Within r2SCANh, orthorhombic Al$_2$O$_3$ in Pbcn is found to have a theoretical electronic band gap of 7.58 eV. Experimentally, Al2O3 (α (sapphire), R-3c) has a band gap of 8.8 eV.